SevenNet-l3i5 (machine-learned potential) run on BaSrHf2O6 [P4/mmm, #123], ordering with P4/mmm symmetry, 67% of pairs unlike finished: energy measured from that of the P4/mmm ordering with an unlike-pair fraction of 33% = 2.180 meV per atom
HSEsol run on ScBa2BiO6 [Fm-3m], P4/mmm order with 100% unlike pairs (remark: doubtful: it includes the strain energy of another functional's geometry) finished: energy measured from that of the P4/mmm ordering with an unlike-pair fraction of 33% = -63.94 meV per atom
r2SCAN meta-GGA run on KLaTi2O6 [P4/mmm, #123], ordering with P4/mmm symmetry, 67% of pairs unlike finished: energy measured from that of the P4/mmm ordering with an unlike-pair fraction of 33% = 18.97 meV per atom